Simulation summary

bare RuAl(110) surface, etch step CH3Cl(g) → CH3 (on 1 Al and 2 Ru) + Cl (on 2 Ru) (CH3Cl breaking its C-Cl bond), 1.00 nm² surface cell; r2SCAN+rVV10 (remark: r2SCAN+rVV10's magnetism here may be an artefact); Bader charge of the reacting Ru atom at the transition state -1.57 e; Bader charge of the reacting C atom at the transition state -0.04 e; Bader charge of the reacting Cl atom at the transition state -0.47 e
Ru(10-10) with a terrace O coverage of 1.1 nm⁻², etch step *RuO3 + *O → RuO4(g) (the Ru is an adatom, and takes O from the terrace), 0.92 nm² surface cell; r2SCAN+rVV10 (remark: r2SCAN+rVV10's magnetism here may be an artefact; the saddle may be that of another motion); Bader charge of the reacting Ru atom at the transition state 0.87 e; Bader charge of the reacting O atom at the transition state -0.85 e